Formula; Space group; Theory; Longest O–X distance (X = first-shell neighbor) [Å]
La4Se3O4; Amm2; r2SCAN; 2.431